Computed values

[HISS] Cr7Ge (space group Pm-3, no. 200), (001) in-plane biaxial strain of +1%: volume = 11 Å³ per atom
[LDA] CaGeTe2 (space group R-3m, no. 166), under 3 GPa pressure: volume = 26 Å³ per atom
[PBEsol] SrCoO6Br (space group P312, no. 149), +1% [0001] uniaxial strain: volume = 13 Å³ per atom
[PBEsol] MgLa2ZrO6 (space group C2/m, no. 12): softest optical mode frequency at q = 0 (negative if unstable) = 65.83 cm^-1, mean electronic dielectric constant ε_∞ = 4.838, n_∞ (orientational average) = 2.200
[BLYP] Ca2NiSbO6 (space group Fm-3m, no. 225): volume = 12 Å³ per atom
[r2SCAN] NiAuPb2 (space group P-3m1, no. 164): softest optical mode frequency at q = 0 (negative if unstable) = 76.53 cm^-1
[BEEF-vdW] K2SrCd2S4 (space group C2/m, no. 12): calculated band-gap energy = 1.8 eV
[PBEsol] Hf2C (space group P42/mnm): volume = 16 Å³ per atom
[r2SCAN+rVV10] PtNi2Zn (space group I-4m2, no. 119): density of states N(E) averaged over approximately E_F ± 0.2 eV = 0.751 states/eV per atom, average Fermi velocity = 3.075 10⁵ m/s, spin polarization P close to the Fermi level = -65.39 %, largest atomic spin magnetic moment = 0.847 Bohr magnetons
[r2SCAN] RbH2SeI (space group Pmma): cell length a = 10.15 Å, b = 5.323 Å, c-axis lattice parameter = 6.256 Å, mass density = 2.883 g/cm^3, mean nearest-neighbour (NN) spacing = 2.188 Å, average distance from Se to its 2 nearest neighbors = 1.480 Å
[r2SCAN+D3(BJ)] C2H3AgClN (space group P2_1/m, no. 11): minimum first-shell distance around Cl = 2.389 Å
[PET-MAD-S 1.6 (machine-learned potential)] Ti3O (space group R-3c, no. 167) (remark: without LO-TO splitting): highest-frequency Γ mode without LO–TO splitting = 521 cm^-1
[OFR2] CaS2 (space group Immm), on the lattice of BaS2: calculated smallest direct gap = 1.960 eV
[r2SCAN] CsGaAsH (space group P3m1, no. 156), same cell size and shape as CsGaPH (remark: without LO-TO splitting): highest-frequency Γ mode without LO–TO splitting = 1711 cm^-1
[r2SCAN] wolframite-type NiMoO4 (space group P2/c, no. 13), ε_biax = -3% in the (001) plane, all other strains zero (remark: not the ground state): net spin moment = 0.3 μB per atom
[HSE06] Ti2HgI2Br2 (space group C2/m) (remark: doubtful: it relaxed to a cell whose proportions differ from the given one's by over 8%): calculated smallest direct gap = 0.507 eV
[evGW0@r2SCAN] TaRuAs (space group F-43m, no. 216), (111) in-plane biaxial strain of +3%: calculated smallest direct gap = 0.996 eV
[PBEsol+SOC] HfNb3 (space group Fm-3m): volume = 18 Å³ per atom
[PET-OMat-S (machine-learned potential)] Ta3V2 (space group I4/mmm, no. 139): softest optical mode frequency at q = 0 (negative if unstable) = 56.41 cm^-1
[r2SCAN+D3(BJ)] Ag4SSe (space group P4mm, no. 99): average electron effective mass = 0.20 m₀
[optB88-vdW] GaAl2Bi3 (space group Imm2, no. 44): softest optical mode frequency at q = 0 (negative if unstable) = 42.21 cm^-1
[PBEsol] BeMgCd2Te2Se2 (space group Cmm2) (remark: doubtful): total (electronic + ionic) dielectric constant = 10
[MS-PBEl] Mo2IrRh (space group Cmmm, no. 65): formation enthalpy = -0.3 eV atom⁻¹
[rSCAN] NbTiCN (space group R3m), at 7.5 GPa: volume = 10 Å³ per atom